1. amorphous SiO2 with 4.1 OH per nm², band of the symmetric Si-O stretch of O bonded to C and Si (mixed with the symmetric Si-O stretch of O bonded to two Si; motion of the slab's own bonds; one mode per cell) at the reacting site after the step O-H* + Si(nPr)(OMe)3 → O-Si(OMe)3* + C3H8, 1.5 nm² cell: rev-vdW-DF2 (remark: one small patch, and a learned potential made the glass; the product may have lower forms) mean length of the bonds involved in the stretch 1.638 Å
2. (110)-oriented silicon with hydrogen surface termination outside the reaction site, band of the Si-H stretch of SiH bonded to three Si (2 modes per cell) at the reacting site after the step Ga(CH3)3(g) → Ga(CH3)2* + CH3* (at two bonded surface atoms (bare Si and bare Si)), 1.3 nm² surface cell: rev-vdW-DF2 (remark: the product may have lower forms) mean length of the bonds involved in the stretch 1.511 Å
3. β-Si3N4(0001) covered with NH2 (6.0 nm⁻²) and NH (6.0 nm⁻²), band of the antisymmetric C-H stretch of CH3 bonded to N (the lower in wavenumber of 2 such; 2 modes per cell) at the reacting site after the step N-H* + Mo(NtBu)2(NMe2)2 → N-Mo(NtBu)2(NMe2)* + HNMe2, 1.5 nm² surface cell: GGA-PBEsol (remark: the product may have lower forms) mean length of the bonds involved in the stretch 1.111 Å
4. a-InGaZnO4 surface at a coverage of 6.9 OH/nm², band of the O-H stretch of weakly hydrogen-bonded OH bonded to Ga (one mode per cell) at the reacting site before the step O-SiH2(NHtBu)* + H2O → O-SiH2(OH)* + tBuNH2 (earlier: SiH2(NHtBu)2 binds at O-H and loses NHtBu as tBuNH2), 1.2 nm² surface cell: r2SCAN+rVV10 (remark: one small patch, and a learned potential made the glass) mean length of the bonds involved in the stretch 0.961 Å, bond-projected interatomic force constant in Cartesian coordinates 50.0 eV/Å², H-bond length d(H···C) 2.43 Å
5. uncovered (0001) face of ruthenium, band of the antisymmetric Ru-B stretch of B bonded to three Ru (the lower in wavenumber of 2 such; one mode per cell) at the reacting site after the step BH3 → BH2* + H*, 1.0 nm² surface cell: GGA-PBEsol (remark: the product may have lower forms) mean length of the bonds involved in the stretch 2.081 Å